Calculated properties

Crystal & Space group & Case & Theory & Remark & Result \\
\hline
baddeleyite (zirconium(IV) oxide) & - & Nb incorporated on the Zr sublattice complexed with Ge incorporated on the Zr sublattice, charge 0, spin 1/2, about C1 symmetry, nucleus: O with 1 Ge at 1.84 Å and 2 Zr at 2.12 to 2.16 Å, 1.84 Å from the atom with the most spin & PBEsol on HSE06 geometries & this charge is never the stable one & isotropic hyperfine parameter a for ¹⁷O -60.5 MHz; A$_{dip}$(¹⁷O) (A∥ = A$_{iso}$ + 2A_dip) -12.4 MHz; ¹⁷O quadrupole coupling constant -4.42 MHz; integrated spin magnetization in the atom's Voronoi volume 0.080 electrons \\
rutile GeO2 & P42/mnm & Al on Ge's site next to Si on Ge's site, charge 0, spin 1/2, about Cs symmetry, nucleus: O with 1 Si at 1.78 Å and 2 Ge at 1.89 to 1.95 Å, 2.54 Å from the atom with the most spin, mean of 2 alike & PBEsol on HSE06 geometries & - & isotropic hyperfine parameter a for ¹⁷O -1.78 MHz; A$_{dip}$(¹⁷O) (A∥ = A$_{iso}$ + 2A_dip) -6.30 MHz; ¹⁷O quadrupole coupling constant 6.65 MHz; integrated spin magnetization in the atom's Voronoi volume 0.037 electrons \\
alpha-aluminum(III) oxide & - & Ta incorporated on the Al sublattice, charge -1, spin 3/2, about C3 symmetry, nucleus: O with 3 Al at 1.81 to 1.99 Å and 1 Ta at 2.16 Å, 2.16 Å from the atom with the most spin, mean of 3 alike & PBEsol on HSE06 geometries & - & isotropic hyperfine parameter a for ¹⁷O -1.96 MHz; A$_{dip}$(¹⁷O) (A∥ = A$_{iso}$ + 2A_dip) 1.47 MHz; ¹⁷O quadrupole coupling constant 2.27 MHz; integrated spin magnetization in the atom's Voronoi volume 0.097 electrons \\
monoclinic hafnium(IV) oxide & P2$_1$/c & Cu at an interstitial site complexed with Zr incorporated on the Hf sublattice, charge +2, spin 1/2, about C1 symmetry, nucleus: O with 1 Cu at 1.91 Å and 3 Hf at 2.15 to 2.21 Å, 1.91 Å from the atom with the most spin & r²SCAN on HSE06 geometries & in a test radical the isotropic part was over 25% off the all-electron value & isotropic hyperfine parameter a for ¹⁷O -42.9 MHz; A$_{dip}$(¹⁷O) (A∥ = A$_{iso}$ + 2A_dip) -18.3 MHz \\